Computed values

ordered W$_{0.5}$Mo$_{0.5}$S$_{1.5}$Te$_{0.5}$ in P3m1, -3% biaxial strain in the (0001) plane | PBE+D3(BJ) | unit-cell edge length a: 3.135 Å | unit-cell parameter c: 12.58 Å | crystal density: 7.808 g/cc | average distance from each atom to its closest neighbor: 2.444 Å | shortest S–X distance (X in the first shell): 2.388 Å | longest S bond length in the first coordination shell: 2.398 Å
Ga$_{2}$B$_{3}$N$_{3}$As$_{2}$ in Cm, at 4 GPa | DFT-PBE | unit-cell edge length a: 9.956 Å | b lattice parameter: 3.191 Å | unit-cell parameter c: 7.695 Å | crystal density: 5.491 g/cc | average distance from each atom to its closest neighbor: 1.739 Å | shortest B–X distance (X in the first shell): 1.508 Å